DFT results

r2SCAN gives (100) cleavage of aluminium antimonide in No. 216 (fracture surfaces ending in Al and Sb layers respectively, originally 1.54 Å apart) (remark: not checked against measurements; may depend on the slab's thickness) a rigid work of separation (both faces together, unrelaxed) of 3.16 J/m² and a rigid work of separation per broken bond of 1.88 eV.

r2SCAN predicts that cleavage on the (110) plane of RuO2 in P42/mnm (rutile-type structure, cut between atomic planes 0.70 Å apart, with O outermost on both sides) (remark: not checked against measurements; alternating moments, which are left out, would lower it) has a rigid work of separation (both faces together, unrelaxed) of 3.34 J/m², a peak traction (in rigid separation) of 31.4 GPa, an opening at the peak traction of 0.36 Å and a rigid work of separation per broken bond of 2.05 eV.